infinite-layer SrCuO2 (P4/mmm), -3.6% biaxial strain in the (100) plane by PBEsol => density of states within about 0.2 eV of the Fermi level 0.181 states/eV per atom, mean Fermi velocity 6.602 10⁵ m/s, energy relative to the unstrained cell 25.56 meV/atom, mean in-plane stress, positive in tension -9.492 GPa
Pt4NiCu5 (P4/mmm, tetragonal), +2% biaxial strain in the (001) plane, other dimensions held by TM (remark: doubtful) => density of states within about 0.2 eV of the Fermi level 1.017 states/eV per atom, spin polarisation near the Fermi level -26.12 %, largest spin moment on one atom 0.395 μB
TaSiSe2 (P6_3/mmc, hexagonal) by HSE06 => density of states within about 0.2 eV of the Fermi level 0.310 states/eV per atom, shear modulus (Hill average) 38.10 GPa, Young's modulus (Hill average) 97.31 GPa, elastic constant C11 147.6 GPa, elastic constant C12 35.18 GPa, elastic constant C13 21.99 GPa
Hf4Nb4Mo (I4/mmm, tetragonal) by MS-B86bl => density of states within about 0.2 eV of the Fermi level 1.458 states/eV per atom